At the r2SCAN+rVV10 level, Ga3CrTe6 (gallium chromium telluride) [P-31m, #162] shows a formation energy per atom of -0.39 eV/atom. According to r2SCAN+rVV10, SnMoO3 (tin molybdenum oxide) [P-1, #2] has a formation energy per atom of -1.77 eV/atom. According to GGA-PBEsol, NbVMn4 [F-43m] has a formation energy per atom of -0.10 eV/atom. At the r2SCAN+U level, AlVO2(BO3) [Pmma, #51] shows a formation energy per atom of -2.73 eV/atom. At the r²SCAN level, Ba3YWAs5 (barium yttrium tungsten arsenide) [P-1, #2] shows a formation energy per atom of -1.11 eV/atom. At the r2SCAN+U level, AgHf2VO7 [P-3] (no spin) shows a formation energy per atom of -2.85 eV/atom. At the r2SCAN+rVV10 level, BiSc3O6 (bismuth scandium oxide) [P21/c, #14] shows a formation energy per atom of -3.23 eV/atom. According to r²SCAN, PdSi3 (palladium silicide) [Cmcm, #63] has a formation energy per atom of -0.20 eV/atom.